Computed values

HSE06 ΔSCF on r2SCAN+rVV10 geometries run on aminated monoclinic HfO2(001), with 3.8 bridging NH2 and 3.8 bridging OH per nm², surface Hf atom (bonded to 5 O and N, and to F of the adsorbate; 1.2 Å below the adsorbate-free surface's top heavy atom; one of 2 alike) beside reacted MoF6 (split into F5Mo (on O) and F (on Hf)), coverage 0.95 per nm² (remark: its lab check passed, but had no case like this; the surface is metastable, as it has a lower form; other products may be lower; less sure for a transition metal in a compound) finished: Hf 4f7/2 core-level shift with respect to the substrate line = -0.12 eV